First-principles data

formula; space group; case; theory; vacuum work function [eV]
(10-11) intermetallic SrCa3Al8 surface; R3m; outermost layer Sr, subsurface 3 Al; r2SCAN meta-GGA; 2.89